- H_i in low-density a-InGaZnO₄ (ρ = 5.24 g/cm³), site-averaged value: HSE06 + transition-state theory with r2SCAN prefactors (remark: a learned potential made the glass; not checked against measurements) log10(rate/s⁻¹) at T = 100 °C, Grotthuss-type proton hop from O to O with the lowest barrier, charge +1 4.2, log10(rate/s⁻¹) at T = 250 °C, Grotthuss-type proton hop from O to O with the lowest barrier, charge +1 6.7, log10(rate/s⁻¹) at T = 400 °C, Grotthuss-type proton hop from O to O with the lowest barrier, charge +1 8.1